Compound  System  Theory  Remark  Result
the reaction Hdmpd* → dmpd* + H* on Ru(10-11)  Hdmpd: 2,4-dimethyl-1,3-pentadiene, dmpd: 2,4-dimethylpentadienyl  harmonic transition-state theory on optB88-vdW//rev-vdW-DF2  the same calculation in rev-vdW-DF2 missed its lab check on barriers  200 °C forward rate constant, log10(k/s⁻¹) 8.9; 300 °C forward rate constant, log10(k/s⁻¹) 9.6; 400 °C forward rate constant, log10(k/s⁻¹) 10.1; log10 kb (s⁻¹ per site, unit coverages) at 300 °C 4.9; log10 of the probability of reaction per surface impingement from the gas at 300 °C 0.0
decomposition of surface-bound CH3NCH to surface-bound CH3NC and hydrogen adatom on Mo(321)  -  harmonic transition-state theory on r2SCAN+rVV10//rev-vdW-DF2  the same calculation in rev-vdW-DF2 missed its lab check on barriers  200 °C forward rate constant, log10(k/s⁻¹) 8.5; 300 °C forward rate constant, log10(k/s⁻¹) 9.4; 400 °C forward rate constant, log10(k/s⁻¹) 10.0; log10 kb (s⁻¹ per site, unit coverages) at 300 °C 4.0